Formula  System  Theory  Density of states within about 0.2 eV of the Fermi level [states/eV per atom]
NbN (niobium(III) nitride)  (10-10)-oriented film, roughly 8 Å in thickness, outermost Nb sites occupied by Ta  LDA  0.479